DFT results

Formula  Space group  Method  Lowest zone-center optical phonon frequency (negative if imaginary) [cm⁻¹]
BaMgS2  Cmcm, no. 63  SOGGA  -49.33